First-principles data

Neutral V_Ir in Y2Ir3Rh [R-3m, rhombohedral] (simulation box of 24 atoms) was studied in r2SCAN meta-GGA, where its mean outward shift of the defect site's first shell of neighbours equals 0.011 Å and its largest shift of a host atom equals 0.057 Å.
Within r2SCAN meta-GGA, neutral V_Sb in HfRh6Sb [P4/mmm, tetragonal] (simulation box of 32 atoms) is found to have a mean outward shift of the defect site's first shell of neighbours of -0.060 Å and a largest shift of a host atom of 0.090 Å.
Neutral Sn_Co (9-fold site) in HfCoSn [P-62c, hexagonal] (simulation box of 36 atoms) was studied in r2SCAN meta-GGA, where its mean outward shift of the defect site's first shell of neighbours equals 0.180 Å and its largest shift of a host atom equals 0.238 Å.
Within r2SCAN meta-GGA, neutral V_Ca in Ca2LaCu4Ga2 [C2/m, monoclinic] (simulation box of 27 atoms) is found to have a mean outward shift of the defect site's first shell of neighbours of 0.033 Å and a largest shift of a host atom of 0.232 Å.
A neutral In vacancy (site 1 of 2) in Ag15In4Sn [P4/mmm] (40-atom cell) was studied in r2SCAN meta-GGA, where its mean outward shift of the defect site's first shell of neighbours equals -0.058 Å and its largest shift of a host atom equals 0.103 Å.
Within r2SCAN meta-GGA, a neutral Na vacancy in Na2HgBr4 [Cmmm] (28-atom cell) is found to have a mean outward shift of the defect site's first shell of neighbours of 0.031 Å and a largest shift of a host atom of 0.116 Å.
Neutral V_B in GaAlBN3 [Cc, monoclinic] (simulation box of 36 atoms) was studied in HSE06 hybrid DFT (remark: doubtful: the cell, or its vacuum, may be too small for this result), where its mean outward shift of the defect site's first shell of neighbours equals 0.394 Å and its largest shift of a host atom equals 0.781 Å.
Within r2SCAN meta-GGA, a neutral F vacancy (3-fold site) in KCd2F5 [Immm] (32-atom cell) is found to have a mean outward shift of the defect site's first shell of neighbours of 0.065 Å and a largest shift of a host atom of 0.237 Å.